Hf₂ZrN₄ in No. 63 by r²SCAN+rVV10 → magnetic moment 0.0 μB/atom
Sr₄Zr₃TiO₁₂ in No. 4 by HSE06 → magnetic moment 0.0 μB/atom
Sc₃MoN₄ in No. 13 by r²SCANh → calculated least direct gap 1.45 eV, calculated band gap with spin-orbit coupling 1.29 eV, density 5.46 g/cm³, energy above competing phases -15 meV/atom
Y2MgNi2 in P4/mbm by r2SCAN → shear modulus 29 GPa, Young's modulus 76 GPa